First-principles data

formula	case	method	remark	mean NN distance dNN of Tl [Å]	shortest bond length around Tl [Å]	longest Tl nearest-neighbor bond length [Å]	Tl displacement from the substitutional site [Å]	magnetic moment per impurity atom [μ_B]	average nearest-neighbor distance of the replaced atom in the undoped crystal [Å]
1.3×10²¹ cm⁻³ Tl-doped SiC (polytype 4H, P63mc, C-site dopant fraction 2.78%)	periodic charge-neutral dopants, site bordering 4 Si (h), lattice of the undoped crystal from r2SCAN, site point group 3m	r2SCAN	not checked against measurements; another form is close in energy, and other methods may prefer it	2.287	2.274	2.291	0.06	0.62	1.886